Computed values

L10 PdPt [P4/mmm], neutral Pt-on-Pd antisite, 32-atom cell, Pd-rich by r²SCAN (remark: doubtful: it includes the strain energy of another functional's geometry) -> defect formation enthalpy ΔHf 0.1 eV
Sc2InGaO6 [Cm], neutral Ga-on-Sc antisite (site 2 of 2), 30-atom cell, from the pure elements by GGA-PBE -> defect formation enthalpy ΔHf 4.2 eV
Nb2Ti2CN3 [Cmmm], point defect v(N)^× (next to 2 Nb and 4 Ti), 32-atom cell, chemical potentials of the pure elements by SevenNet-0 (machine-learned potential) -> defect formation enthalpy ΔHf 2.0 eV
ordered Hf0.25Zr0.75O2 [I-42m], point defect Zr(i)^×, 24-atom cell, chemical potentials of the pure elements by GGA-PBE (remark: doubtful: the reference from which the result counts may be unsound) -> defect formation enthalpy ΔHf 3.1 eV
dihafnium silicide [I4/mcm], point defect v(Si)^×, 24-atom host supercell, Si-rich regime by MACE-MPA-0 (machine-learned potential) -> defect formation enthalpy ΔHf 3.6 eV
anatase (titanium dioxide), point defect O(i)^×, 30-atom host supercell, O-rich regime by GGA-PBE (remark: doubtful: it includes the strain energy of another functional's geometry) -> defect formation enthalpy ΔHf 1.5 eV
HfPtS2Se2 [Pm], point defect Pt(Hf)^×, 24-atom cell, chemical potentials of the pure elements by LDA (remark: doubtful: it includes the strain energy of another functional's geometry) -> defect formation enthalpy ΔHf 3.5 eV
Al2PAs [R3m], neutral P interstitial, under -1% of biaxial strain in the (0001) plane ({111} on the underlying cubic axes), 28-atom cell, from the pure elements by LDA (remark: doubtful: it includes the strain energy of another functional's geometry) -> defect formation enthalpy ΔHf 2.9 eV
ordered Mg0.5Zn0.5Te [P3m1], point defect v(Mg)^×, 36-atom cell, chemical potentials of the pure elements by PET-OMAD-S (machine-learned potential) -> defect formation enthalpy ΔHf 3.1 eV
TiMoAl4 [Amm2], point defect v(Ti)^×, (010) biaxial strain ε = -1% (indexed on the ordered crystal's axes), 36 atoms per cell, elemental reference states by LDA (remark: doubtful: it includes the strain energy of another functional's geometry) -> defect formation enthalpy ΔHf 2.0 eV
6R-tantalum disulfide [R3m], point defect B(i)^×, 24-atom host supercell, S-rich regime by PET-OMat-S (machine-learned potential) (remark: doubtful: it includes the strain energy of another functional's geometry) -> defect formation enthalpy ΔHf 1.0 eV
ordered AgGa0.5Al0.5S2 [I-4], point defect v(S)^×, 32-atom cell, chemical potentials of the pure elements by r²SCAN+D4 (remark: doubtful: it includes the strain energy of another functional's geometry) -> defect formation enthalpy ΔHf 2.8 eV
CaF2 [Fm-3m], neutral F vacancy, 24-atom cell, F-rich by PBE+rVV10L (remark: doubtful: it includes the strain energy of another functional's geometry) -> defect formation enthalpy ΔHf 6.7 eV
Sb2SSeI2 [Pmn21], point defect Li(i)^×, 24-atom cell, chemical potentials of the pure elements by PBE+D3(BJ) -> defect formation enthalpy ΔHf -0.8 eV
ordered SnSe0.5S1.5, point defect v(S)^× in a sheet, 36-atom cell, chemical potentials of the pure elements by r²SCAN (remark: doubtful: it includes the strain energy of another functional's geometry) -> defect formation enthalpy ΔHf 1.9 eV
Y3In2Al2GaN8 [Cm], point defect Ga(i)^×, 32-atom cell, chemical potentials of the pure elements by GGA-PBEsol -> defect formation enthalpy ΔHf 5.0 eV
WIrO6 [P4/mmm], neutral O vacancy (next to 2 Ir), 32-atom cell, from the pure elements by GGA-PBEsol -> defect formation enthalpy ΔHf 2.8 eV
YSc3InN5 [R3m], neutral H interstitial, 30-atom cell, from the pure elements by PET-OMAD-S (machine-learned potential) -> defect formation enthalpy ΔHf 0.7 eV
MgBe4Au3 [R3], point defect v(Au)^×, 32-atom cell, chemical potentials of the pure elements by GGA-PBE (remark: doubtful: a reported test of magnetic order or of stability may not show what is said of it) -> defect formation enthalpy ΔHf 1.2 eV
W3MoSe7Te [Cm], neutral Se vacancy (site 5 of 7), 24-atom cell, from the pure elements by GGA-PBE (remark: doubtful: it includes the strain energy of another functional's geometry) -> defect formation enthalpy ΔHf 3.2 eV
Ga5AlN6 [Cm], point defect v(N)^× (site 2 of 6), 36-atom cell, chemical potentials of the pure elements by PET-OMat-S (machine-learned potential) -> defect formation enthalpy ΔHf 2.8 eV
WReO6 [P4/mmm], point defect v(Re)^×, 32-atom cell, chemical potentials of the pure elements by GGA-PBE (remark: doubtful: it includes the strain energy of another functional's geometry) -> defect formation enthalpy ΔHf 12.9 eV
CaCu2O3 [Pmmn], neutral Ca vacancy, 24-atom cell, from the pure elements by GGA-PBE -> defect formation enthalpy ΔHf 6.8 eV
W2SSe3 [P-3m1], neutral W vacancy (next to 6 Se), 36-atom cell, from the pure elements by rev-vdW-DF2 -> defect formation enthalpy ΔHf 4.8 eV
wurtzite lithium bromide [P63mc], point defect v(Br)^×, 36-atom host supercell, Li-rich regime by optB88-vdW (remark: doubtful: it includes the strain energy of another functional's geometry) -> defect formation enthalpy ΔHf 0.9 eV
rock-salt yttrium nitride [Fm-3m], point defect Li(i)^×, 32-atom host supercell, Y-rich regime by GGA-PBE -> defect formation enthalpy ΔHf 2.0 eV
CdZn5S6 [P3m1], point defect v(Zn)^× (site 3 of 5), 48-atom cell, chemical potentials of the pure elements by PBE+D3(BJ) (remark: doubtful: it includes the strain energy of another functional's geometry) -> defect formation enthalpy ΔHf 4.0 eV
TaWMo2P4 [Amm2], point defect v(Mo)^× (site 1 of 2), 24-atom cell, chemical potentials of the pure elements by r²SCAN (remark: doubtful: it includes the strain energy of another functional's geometry) -> defect formation enthalpy ΔHf 2.0 eV
Ga3BAs4 [P-43m], point defect H(i)^×, 32-atom cell, chemical potentials of the pure elements by PW91 (remark: doubtful: it includes the strain energy of another functional's geometry) -> defect formation enthalpy ΔHf 0.8 eV
L10 NiFe [P4/mmm], point defect v(Ni)^×, 32-atom host supercell, Ni-rich regime by GGA-PBEsol -> defect formation enthalpy ΔHf 2.4 eV
GeBiSbTe4, point defect v(Te)^× (next to 3 Bi and 3 Ge) in a sheet, 28-atom cell, chemical potentials of the pure elements by PET-OMAD-S (machine-learned potential) -> defect formation enthalpy ΔHf 1.4 eV
Ru3Al [Fm-3m], point defect v(Ru)^× (next to 4 Al and 4 Ru), 32-atom host supercell, Al-rich regime by r²SCAN (remark: doubtful: it includes the strain energy of another functional's geometry) -> defect formation enthalpy ΔHf 0.1 eV